{"compound": "WMoSTe₃", "space_group": "P3m1", "system": "neutral molybdenum antisite on the sulfur site, vs. pure elements, 24 atoms/cell", "method": "PBE", "remark": "doubtful: it includes the strain energy of another functional's geometry", "formation energy E_f [eV]": 4.9}
{"compound": "Ge₁₁Si", "space_group": "P3m1", "system": "neutral vacancy on the germanium sublattice (site 5 of 11), Si-rich limit, 48-atom supercell", "method": "r2SCAN", "remark": "doubtful: it includes the strain energy of another functional's geometry", "formation energy E_f [eV]": 2.9}
{"compound": "IrPtGe₂(100)", "space_group": "Pmn2₁", "system": "d_slab = 9.1 Å", "method": "r2SCAN", "remark": "doubtful: it includes the strain energy of another functional's geometry", "surface energy [J/m^2]": 1.7}
{"compound": "CuPt-ordered InGaSb₂(112̄0)", "system": "d_slab = 4.5 Å", "method": "PBE", "surface energy [J/m^2]": 0.3}
{"compound": "SiC", "space_group": "I4̄m2", "system": "+1% biaxial strain in the (001) plane", "expt.": "unstrained SiC (hexagonal, P63mc): band gap = 2.86 eV (single crystal, 300 K, indirect, optical absorption)", "method": "SCAN", "calculated widest gap in the density of states around E_F [eV]": 1.510, "calculated HOMO-LUMO energy gap ΔE_HL [eV]": 1.510}
{"compound": "Pt₂SSe₂Te", "space_group": "Pm", "system": "bismuth incorporated on the tellurium sublattice, substituted fraction x = 1/4", "method": "optB88-vdW", "energy of substitution [eV]": 0.3}
{"compound": "Sc₂GaN₃(010)", "space_group": "Immm", "system": "d_slab = 6.8 Å", "method": "PBE", "ionization potential [eV]": 4.1}
{"compound": "NbMn", "space_group": "R3̄m", "method": "PBE", "mean density of states in a window of roughly ±0.2 eV centred on E_F [states/eV per atom]": 0.998, "mean Fermi speed [10⁵ m/s]": 4.450}